Simulation summary

hybrid DFT (HSE06) gives a W-on-In substitution adjacent to a vacant Ga site in Ga1 In1 O4 Zn1 (space group P2/m, No. 10) (ordered cation sublattice, most stable configuration taken separately for each charge state) (remark: the supercell may bias an open shell's anisotropy; not checked against measurements) an algebraically smallest eigenvalue of Pij, the elastic dipole tensor, in the +2 charge state with EF at the valence-band edge (positive if the crystal expands) of -0.3 eV, a middle of the three eigenvalues of the elastic dipole P, charge state q = +2, Fermi level pinned at the VBM, P > 0 for expansion of 3.6 eV and a highest principal component of the elastic dipole tensor, P_max (charge state +2, Fermi level at the valence band maximum, positive for expansion of the host) of 12.3 eV.

DFT (r2SCAN) predicts that Na on Zn's site next to a vacancy of O in wurtzite ZnO (space group P63mc) (in its lowest form at each charge) (remark: not checked against measurements) has an algebraically smallest eigenvalue of Pij, the elastic dipole tensor, in the -1 charge state with EF at the valence-band edge (positive if the crystal expands) of -5.9 eV, a middle of the three eigenvalues of the elastic dipole P, charge state q = -1, Fermi level pinned at the VBM, P > 0 for expansion of -5.8 eV and a highest principal component of the elastic dipole tensor, P_max (charge state -1, Fermi level at the valence band maximum, positive for expansion of the host) of -2.2 eV.